compound, symmetry, method, mean atomic volume [Å^3/atom]
Rb2KTcO4, I-4, MACE-MPA-0 (machine-learned potential), 21.5